Computed values

[DFT (PBE)] FeB-type titanium monosilicide, neutral vacancy on the Si sublattice, titanium-rich, 32 atoms/cell: ΔEf = 1.2 eV
[r2SCAN meta-GGA] Sr2NbTiO6 (space group P4/mmm), neutral O vacancy (next to 1 Nb and 1 Ti), 30-atom cell, from the pure elements: ΔEf = 6.7 eV
[SCAN] Si₂CGe (space group P4̄m2, tetragonal), neutral interstitial F, 32-atom host supercell, chemical potentials taken from the elemental phases (remark: doubtful: it includes the strain energy of another functional's geometry): ΔEf = -1.8 eV
[DFT (PBE)] Ga₅AlP₃As₃ (space group Pm, monoclinic), neutral vacancy on the P sublattice (site 1 of 3), 24-atom host supercell, chemical potentials taken from the elemental phases: ΔEf = 3.3 eV
[PET-OMat-S (machine-learned potential)] NbWS₄ (space group P6̄m2, hexagonal), neutral native W interstitial, 24-atom host supercell, chemical potentials taken from the elemental phases (remark: doubtful: it includes the strain energy of another functional's geometry): ΔEf = 0.1 eV
[DFT-LDA] ordered Sn₀.₂Si₀.₈C (space group P3m1, trigonal), neutral Si antisite on the C site (site 2 of 5), 40-atom host supercell, chemical potentials taken from the elemental phases (remark: doubtful: it includes the strain energy of another functional's geometry): ΔEf = 3.3 eV
[PBE+D3(BJ)] NbWSSe₃ (space group P3m1, trigonal), neutral vacancy on the W sublattice, 24-atom host supercell, chemical potentials taken from the elemental phases: ΔEf = 4.7 eV
[WC] layered LCO, neutral interstitial H, 28-atom host supercell, chemical potentials taken from the elemental phases (remark: doubtful: it includes the strain energy of another functional's geometry): ΔEf = 1.6 eV
[PBE+D3(BJ)] W2SSe3 (space group P3m1), neutral Se vacancy (site 2 of 3), 24-atom cell, from the pure elements: ΔEf = 3.0 eV
[DFT-LDA] GeBiSb₃Te₇ (space group P3m1, trigonal), neutral vacancy on the Te sublattice (site 6 of 7), 36-atom host supercell, chemical potentials taken from the elemental phases (remark: doubtful: it includes the strain energy of another functional's geometry): ΔEf = 2.1 eV
[DFT (PBE)] SnGe2SSe2 (space group P3m1), neutral Sn-on-Ge antisite (next to 3 S and 3 Se), 24-atom cell, from the pure elements (remark: doubtful: it includes the strain energy of another functional's geometry): ΔEf = -0.1 eV
[r2SCAN meta-GGA] ordered PbTe₀.₅S₀.₅ (space group R3̄m, rhombohedral), neutral interstitial O, 28-atom host supercell, chemical potentials taken from the elemental phases: ΔEf = -0.4 eV
[DFT (PBEsol)] Sc2InAlN4 (space group P3m1), neutral N vacancy (next to 1 Al and 3 Sc), 32-atom cell, from the pure elements: ΔEf = 4.2 eV
[PET-OMat-S+D3(BJ) (machine-learned potential)] GaAl5P2Sb4 (space group Cm), neutral Sb vacancy (site 2 of 4), 36-atom cell, from the pure elements: ΔEf = 2.5 eV
[r2SCAN meta-GGA] rutile-type silica, neutral interstitial H, silicon-rich, 48 atoms/cell: ΔEf = 6.4 eV
[PBE+D3] ordered Ga₀.₇₅Al₀.₂₅As (space group P3m1, trigonal), neutral Al antisite on the Ga site (site 2 of 3), 32-atom host supercell, chemical potentials taken from the elemental phases (remark: doubtful: it includes the strain energy of another functional's geometry): ΔEf = -0.2 eV
[r2SCAN+rVV10] TiSnS₃Se (space group P3m1, trigonal), neutral native S interstitial, 24-atom host supercell, chemical potentials taken from the elemental phases (remark: doubtful: it includes the strain energy of another functional's geometry): ΔEf = 2.2 eV
[DFT-LDA] ordered AlP₀.₇₅As₀.₂₅ (space group Pm, monoclinic), neutral Al antisite on the P site (site 1 of 3), 32-atom host supercell, chemical potentials taken from the elemental phases (remark: doubtful: it includes the strain energy of another functional's geometry): ΔEf = 4.3 eV
[MACE-MPA-0 (machine-learned potential)] TaNbC2 (space group R-3m), neutral Ta vacancy, 28-atom cell, from the pure elements: ΔEf = 4.3 eV
[MACE-MPA-0 (machine-learned potential)] LuYCo₄ (space group F4̄3m, cubic), neutral vacancy on the Y sublattice, 24-atom host supercell, chemical potentials taken from the elemental phases: ΔEf = 1.0 eV
[PET-OMat-S (machine-learned potential)] Li₅ScN₂Te (space group P4/mmm, tetragonal), neutral native Sc interstitial, 36-atom host supercell, chemical potentials taken from the elemental phases: ΔEf = -0.3 eV
[DFT-LDA] ordered ZnS₀.₅Se₀.₅ (space group P4̄m2, tetragonal), neutral vacancy on the Se sublattice, biaxially strained by -1% in the (001) plane, supercell of 32 atoms, pure-element chemical potentials (remark: doubtful: it includes the strain energy of another functional's geometry): ΔEf = 4.0 eV
[PBE+D3(BJ)] MgCd₂Zn₃O₆ (space group Cm, monoclinic), neutral vacancy on the O sublattice (site 1 of 6), 36-atom host supercell, chemical potentials taken from the elemental phases (remark: doubtful: it includes the strain energy of another functional's geometry): ΔEf = 2.2 eV
[PET-OMat-S (machine-learned potential)] Mg₃Zn₄O₇ (space group R3m, rhombohedral), neutral vacancy on the Zn sublattice (site 2 of 4), 42-atom host supercell, chemical potentials taken from the elemental phases: ΔEf = 5.4 eV
[PET-MAD-S 1.6 (machine-learned potential)] ordered ZnSe₀.₅Te₀.₅ (space group P4̄m2, tetragonal), neutral Te antisite on the Se site, 32-atom host supercell, chemical potentials taken from the elemental phases: ΔEf = 0.5 eV
[PET-OMat-S (machine-learned potential)] Hf₃Ge₃N₈ (space group Imm2, orthorhombic), neutral vacancy on the Ge sublattice (5-fold site), 28-atom host supercell, chemical potentials taken from the elemental phases: ΔEf = 3.2 eV
[r2SCAN meta-GGA] CsGeBr₂I (space group Pm, monoclinic), neutral vacancy on the I sublattice, 30-atom host supercell, chemical potentials taken from the elemental phases (remark: doubtful: it includes the strain energy of another functional's geometry): ΔEf = 2.3 eV
[DFT-LDA] ordered Hf₀.₅Zr₀.₅ (space group P6̄m2, hexagonal), neutral vacancy on the Hf sublattice, zirconium-rich, 36 atoms/cell (remark: doubtful: it includes the strain energy of another functional's geometry): ΔEf = 2.8 eV
[MACE-MPA-0 (machine-learned potential)] HfZrSi₂O₈ (space group I4̄m2, tetragonal), neutral Zr antisite on the Si site (site 2 of 2), 36-atom host supercell, chemical potentials taken from the elemental phases: ΔEf = 1.9 eV
[SevenNet-l3i5 (machine-learned potential)] In₃P₂As (space group P3m1, trigonal), neutral vacancy on the P sublattice (site 2 of 2), 24-atom host supercell, chemical potentials taken from the elemental phases: ΔEf = 2.2 eV
[DFT (PBEsol)] Hg₃S₂Te (space group P3m1, trigonal), neutral S antisite on the Te site, 24-atom host supercell, chemical potentials taken from the elemental phases: ΔEf = -0.2 eV
[DFT (PBEsol)] TaRuCo₂ (space group P4/mmm, tetragonal), neutral vacancy on the Co sublattice, 32-atom host supercell, chemical potentials taken from the elemental phases: ΔEf = 2.4 eV